Simulation summary

r2SCAN predicts that Al3Fe2 in P-3m1 (remark: not the ground state) has a ΔH_f of -0.17 eV atom⁻¹.
GFN1-xTB (tight binding) gives Al3AsP2 in I-4m2 (-0.5% equibiaxial strain in (110)) an atomic volume of 21.4 Å3/atom.
r2SCAN gives Zn2PtAg in P4/mmm a ρ_0λ along c of 9.272 10⁻¹⁶ Ω m².
r2SCAN gives Ac2Br2SSe in P-4m2 (+1.5% equibiaxial strain in (001)) a calculated minimum direct band gap of 3.607 eV.
r2SCAN+D3(BJ) gives As2OSeS in P1 a ΔH_f of -0.50 eV atom⁻¹.
HSEsol predicts that AsCdP in I212121 has a calculated minimum direct band gap of 1.675 eV.
PBEsol gives In4Ni in Pm-3m a bulk elastic modulus of 60 GPa.
PBE0+SOC gives Ga2Al5P4Sb3 in R3m (+1.5% biaxial strain in the (11-20) plane) a calculated E_gap of 0.88 eV.
r2SCAN predicts that Sc2TiGeO7 in Cm (remark: doubtful: the cell and its end members may not have kept one structure) has a mixing energy relative to Sc2Ge2O7 and Sc2Ti2O7 in the C2/m structure of -4.697 meV per atom.
Experiment gives Ca2Sn (Pnma) a band gap of 0.9 eV (298 K). r2SCAN predicts that cubic Ca2Sn in Fm-3m has a calculated E_gap of 0.89 eV.
mBEEF predicts that HfMo2P4Ta in Pmm2 has a density of states within about 0.2 eV of the Fermi energy of 0.332 states/eV per atom.
PBEsol gives Ag2InTi in Fm-3m a ρ(300 K) of 27.0 μΩ cm.